First-principles data

crystal, space group, system, theory, remark, result
rhombohedral Zr2CAs, R3m, in the Ti2CAs lattice, rVV10, -, mean density of states in a window of roughly ±0.2 eV centred on E_F 0.572 states/eV per atom; mean Fermi velocity ⟨v_F⟩ 4.270 10⁵ m/s
orthorhombic Li2MgBr4, Cmmm, shear strain of +0.75% between the [100] and [001] directions, rVV10, -, lowest ω_opt(Γ) (< 0 if imaginary) 68.61 cm⁻¹
ScCN2F, Cmcm, -, PET-OMAD-S (machine-learned potential), -, bulk modulus 83 GPa
BaNb2O6, Pbam, -, HISS, -, bulk modulus 138 GPa
tetragonal Zr2TaAuN, P4/mmm, -, PBEsol, without LO-TO splitting, maximum zone-center phonon frequency (no LO-TO splitting) 688 cm⁻¹
LaHfCu2, P4/mmm, -, PBEsol, without LO-TO splitting, maximum zone-center phonon frequency (no LO-TO splitting) 158 cm⁻¹
HfW3Se7Te, P3m1, -, rVV10, -, cell volume per atom 23 Å^3/atom
rhombohedral MnFe2Zn4, R-3m, -, PBEsol, -, lowest ω_opt(Γ) (< 0 if imaginary) 93.43 cm⁻¹
orthorhombic Mg2MnHf3Ir6, Immm, -, HSE06, -, mean density of states in a window of roughly ±0.4 eV centred on E_F 0.100 states/eV per atom; spin polarization P close to the Fermi level 43.46 %; maximum site-projected spin moment 4.381 μ_B
tetragonal Ta2W3IrAl2, P4mm, -, MACE-MPA-0 (machine-learned potential), -, VRH shear modulus G 71.17 GPa; Hill-averaged Young's modulus 194.0 GPa; C11 277.9 GPa; C12 210.2 GPa; C13 195.4 GPa; C33 379.8 GPa
monoclinic Sc3AsS2Se4, Cm, +1.5% [010] uniaxial strain, LDA, -, "strain energy per atom 1.626 meV/atom; uniaxial stress (+ tensile, − compressive) 1.618 GPa"
monoclinic Lu2TaNbSe8, P2, -, r2SCAN, -, cell volume per atom 24 Å^3/atom
rhombohedral CaVO3, R-3c, -, PBEsol, -, cell volume per atom 10 Å^3/atom
monoclinic Cd3Ga3As3SeS2, Cm, in the Cd3Ga3Sb3SeS2 lattice, r2SCAN, -, average nearest-neighbor distance 2.529 Å; average nearest-neighbor distance at the 4-coordinate As site 2.622 Å
monoclinic Ba4Mg2Sb3As, Cm, -, HSE06, -, "calculated direct gap E_g,dir 1.326 eV"
monoclinic Pb2CdSn3S6, C2/m, -, HSEsol, -, "calculated direct gap E_g,dir 0.714 eV; harmonic mean of the directional hole effective masses 0.160 m_e"